Calculated properties

Compound, Symmetry, Case, Method, Remark, Result
Hf4C2AsS, P-6m2, -0.5% strain applied along the [0001] axis, r2SCAN, -, lattice constant a 3.406 Å; lattice constant c 12.12 Å; density 11.52 g/cm³; mean distance to the nearest neighbour 2.398 Å; shortest distance from C to its first shell of neighbours 2.293 Å; longest distance from C to its first shell of neighbours 2.319 Å
Ca3CdS4, Pmmm, -, EV93, doubtful, mean electron mass 0.33 m_e
TaRbCs2S2Se2, P2, -, r2SCAN, -, energy of formation -1.43 eV/atom
CoRu3Hf4, Pmmm, -, LDA, -, net moment 0.00 μB/atom